compound & case & method & remark & C_Q (e²qQ/h) of ¹⁷O [MHz] \\
\hline
InGaZnO4 in a low-density amorphous state at 5.53 g/cm³ & O atom (bonded to 3 In and 1 Zn; 3.24 Å from the defect) at interstitial H (charge +1; as a hydroxyl; nearest metals Zn at 2.4 Å, Zn at 2.5 Å, Zn at 2.7 Å, In at 3.1 Å and Ga at 3.4 Å) & LAK on r2SCAN geometries & such values missed their lab check; a learned potential made the glass; includes a lasting rearrangement of the glass & -2.81 \\